Computed values

At the r2SCAN + SOC level, Ge1 Hg1 S3 [P-1, #2] shows a valence spin splitting of 0.00 meV, a valence spin splitting coefficient α of 0.00 eV Å, a conduction spin splitting of 0.00 meV and a conduction spin splitting coefficient α of 0.00 eV Å.

At the r2SCAN + SOC level, C2 F4 I2 [P2_1/c, #14] shows a valence spin splitting of 0.00 meV, a valence spin splitting coefficient α of 0.00 eV Å, a conduction spin splitting of 0.00 meV and a conduction spin splitting coefficient α of 0.00 eV Å.

At the r2SCAN + SOC level, iron tetraphosphide [C2/c, #15] shows a valence spin splitting of 0.00 meV, a valence spin splitting coefficient α of 0.00 eV Å, a conduction spin splitting of 0.00 meV and a conduction spin splitting coefficient α of 0.00 eV Å.

At the r2SCAN + SOC level, C13H8AgF3N4O3S2 [P-1, #2] shows a valence spin splitting of 0.00 meV, a valence spin splitting coefficient α of 0.00 eV Å, a conduction spin splitting of 0.00 meV and a conduction spin splitting coefficient α of 0.00 eV Å.

According to r2SCAN + SOC, Y3Ag3HfTe8 (yttrium silver hafnium telluride) [R-3m, #166] has a valence spin splitting of 0.00 meV, a valence spin splitting coefficient α of 0.00 eV Å, a conduction spin splitting of 0.00 meV and a conduction spin splitting coefficient α of 0.00 eV Å.

At the r2SCAN + SOC level, CH3NH3SnI3 [Pm, #6] shows a valence spin splitting of 8 meV, a valence spin splitting coefficient α of 0.79 eV Å, a conduction spin splitting of 38 meV and a conduction spin splitting coefficient α of 1.3 eV Å.

According to r2SCAN + SOC, K3TaS4 (potassium tantalum sulfide) [Pnma, #62] has a valence spin splitting of 0.00 meV, a valence spin splitting coefficient α of 0.00 eV Å, a conduction spin splitting of 0.00 meV and a conduction spin splitting coefficient α of 0.00 eV Å.

According to r2SCAN + SOC, Ag2 Ba1 S2 Si1 Te2 [Fmm2, #42] has a valence spin splitting of 0.00 meV, a valence spin splitting coefficient α of 0.08 eV Å, a conduction spin splitting of 0.00 meV and a conduction spin splitting coefficient α of 0.06 eV Å.

According to r2SCAN + SOC, strontium hexaaluminate (SrAl12O19) has a valence spin splitting of 0.00 meV, a valence spin splitting coefficient α of 0.00 eV Å, a conduction spin splitting of 0.00 meV and a conduction spin splitting coefficient α of 0.00 eV Å.

According to r2SCAN + SOC, α-yttrium pyrosilicate has a valence spin splitting of 0.00 meV, a valence spin splitting coefficient α of 0.00 eV Å, a conduction spin splitting of 0.00 meV and a conduction spin splitting coefficient α of 0.00 eV Å.

At the r2SCAN + SOC level, KLiTiF6 (potassium lithium titanium fluoride) [P312, #149] shows a valence spin splitting of 16 meV and a conduction spin splitting of 0.00 meV.

According to r2SCAN + SOC, In2SiF6 [P63mc] has a valence spin splitting of 2 meV, a conduction spin splitting of 13 meV and a conduction spin splitting coefficient α of 0.13 eV Å.

At the r2SCAN + SOC level, Na1 S4 Sc1 Si1 [P2_1/m, #11] shows a valence spin splitting of 0.00 meV, a valence spin splitting coefficient α of 0.00 eV Å, a conduction spin splitting of 0.00 meV and a conduction spin splitting coefficient α of 0.00 eV Å.

According to r2SCAN + SOC, In2(CN2)3 [R-3c] has a valence spin splitting of 0.00 meV, a valence spin splitting coefficient α of 0.00 eV Å, a conduction spin splitting of 0.00 meV and a conduction spin splitting coefficient α of 0.00 eV Å.

At the r2SCAN + SOC level, KAgMgF4 (potassium silver magnesium fluoride) [I4mm, #107] shows a valence spin splitting of 1 meV and a conduction spin splitting of 0.00 meV.

According to r2SCAN + SOC, Cd1 Cs2 H1 P1 [P2_1/m, #11] has a valence spin splitting of 0.00 meV, a valence spin splitting coefficient α of 0.00 eV Å, a conduction spin splitting of 0.00 meV and a conduction spin splitting coefficient α of 0.00 eV Å.